NbMo₃ [No. 123] | r2SCAN meta-GGA | electric field gradient Vzz at Nb -0.84 ×10²¹ V/m² | ηQ(Nb) 0.00 | absolute value of the nuclear quadrupole coupling constant of niobium 6.53 MHz | max. NQR freq. (Nb) 1.09 MHz
MgV₂Co₃Sb₃ [No. 9] | r2SCAN meta-GGA | electron band mass 2.20 m_0
ordered CdSe₀.₅S₀.₅ [No. 156] | r2SCAN+rVV10 | ⟨V_Bader⟩(Cd) 21.3 Å^3 | ⟨V_Bader⟩(Se) 33.7 Å^3 | ⟨V_Bader⟩(S) 30.5 Å^3
NbCu₃ [No. 59] | r2SCAN meta-GGA | orbital-resolved DOS at EF for Nb 4d (eV⁻¹ per Nb atom) 0.71 | orbital-resolved DOS at EF for Cu 3d (eV⁻¹ per Cu atom) 0.088